compound & symmetry & case & method & remark & result \\
\hline
acetic acid adsorbed on α-cristobalite SiO2(101) with 2.4 OSiMe3 and 2.4 OH per nm² & - & molecular adsorbate, areal density 0.61 nm⁻² & RPBE-D3//r2SCAN+rVV10 & not checked against measurements; distant slab atoms move, so it may depend on the cell's size; one of several forms of this termination; at best metastable, as a reacted form is lower in r2SCAN+rVV10 & adsorption energy, negative when adsorption is favourable -0.65 eV \\
H-passivated Si(001)-(2×1) with one C atom immediately below the reaction site & - & reaction SiH4(g) + H* → SiH3* + H2(g) (exchange with a surface group; the molecule's Si atom gives one of its own H atoms to the leaving group, and takes the surface's) at a surface Si atom, slab model with a 2.36 nm² lateral cell & transition-state theory on RPBE//r2SCAN+rVV10 & not checked against measurements & log rate (base 10, s⁻¹ per free site) with the gas at 1 Torr as the initial state, at 400 °C -13.2; log rate (base 10, s⁻¹ per free site) with the gas at 1 Torr as the initial state, at 600 °C -8.9; log rate (base 10, s⁻¹ per free site) with the gas at 1 Torr as the initial state, at 800 °C -6.2; log rate (base 10, s⁻¹ per free site) with the gas at 1 Torr as the initial state, at 1000 °C -4.3 \\
amorphous In-Ga-Zn oxide (In:Ga:Zn = 5:1:3) & - & Zn atom (bonded to 4 O; 2.36 Å from the defect) at interstitial H (charge -1; as a hydroxyl; nearest metals Zn at 2.4 Å, Zn at 2.4 Å, In at 2.7 Å, In at 2.7 Å and Ga at 2.7 Å) & LAK on r2SCAN geometries & such values missed their lab check; a learned potential made the glass; it may ionize in a larger cell; metals trap two of the electrons, and in HSE06 such forms are almost never as stable as charge +1 & ⁶⁷Zn quadrupole coupling constant (C_Q) -25.6 MHz \\
gas-phase dissociative electron attachment e⁻ + Ga(dmae) → Ga⁻ + dmae & - & dmae: 2-dimethylaminoethoxo & r2SCAN-D4//ωB97X-D3(BJ) & not checked against measurements; an atom's spin-orbit lowering may be too small & thermochemical threshold at 0 K 3.74 eV \\
gaseous RuCl2(CO)3 & - & 10 Pa in 100 Pa N2 & CCSD(T)//PBE0-D3(BJ) & not checked against measurements & log₁₀ of the equilibrium monomer fraction on a formula-unit basis at 100 °C -8.4; log₁₀ of the equilibrium monomer fraction on a formula-unit basis at 200 °C -5.0; log₁₀ of the equilibrium monomer fraction on a formula-unit basis at 300 °C -2.8; log₁₀ of the equilibrium monomer fraction on a formula-unit basis at 400 °C -1.3 \\
Al(CH2CHCH2)(CH3)* → Al(CH2CHCH2)* + CH3* on Al/Co-terminated CoAl(110) & - & - & RPBE//rev-vdW-DF2 & - & forward activation barrier from the adsorbed reactant 1.13 eV \\
B2 RuAl & - & cell and coordinates from the r²SCAN meta-GGA & r2SCAN & - & ρ₀λ product (constant mean free path approximation) 5.57 ×10⁻¹⁶ Ω m² \\
amorphous Al2O3 with 7.2 OH/nm² & - & reaction MoCl5 → MoCl4* + Cl* at a full inhibitor layer of HCOOH (bound by HCOOH + OH* → CHO2* + H2O; 4.5 per nm²), less one molecule per cell,, 1.11 nm² of surface per supercell & r2SCAN+rVV10 & not checked against measurements; from a constrained structure, not a true saddle; one patch of a glass that a learned potential made; the slab has a lower form & apparent activation energy relative to the separated reactants 0.38 eV; barrier height measured from the adsorbed state 1.89 eV; ETS(inhibited) − ETS(uninhibited), each at its best site 2.14 eV \\
amorphous In-Ga-O with In:Ga = 2:1 & - & O atom (bonded to 3 In and 1 Ga at 2.04 to 2.26 Å), quenched sample no. 2, free of defects & r2SCAN with semicore states & such values missed their lab check; a learned potential made the glass & electric quadrupole coupling constant C_Q of the O-17 nucleus -1.64 MHz \\
cubic MgO (magnesium oxide) & Fm-3m & Na_Mg-V_O associate, lowest-energy configuration for each charge state & DD-r2SCAN & not checked against measurements & (+/0) level relative to the valence band maximum 4.16 eV; linear pressure coefficient of ε(+1/0) − E_VBM -12 meV/GPa; pressure dependence of the (+1/0) level depth below EC, d(EC − ET)/dP 77 meV/GPa \\
gas-phase reaction Al(CH2CHCH2)(CH3)2 → Al(CH3) + CH3CH2CHCH2 & - & - & r2SCAN-D4//PBE0-D3(BJ) & the same calculation in ωB97M-V missed its lab check on main-group barriers & ΔH‡ at 298 K for one step 236.9 kJ/mol \\
splitting of Al(CH3)3Cl* into co-products Al(CH3)2Cl* and CH3* on the (0001) face of cobalt & - & - & rev-vdW-DF2 & this method missed its lab check; a bond is so stretched that an adsorbate may be little more than its pieces; a reactant or product has no intact minimum & forward activation barrier from the adsorbed reactant 0.04 eV \\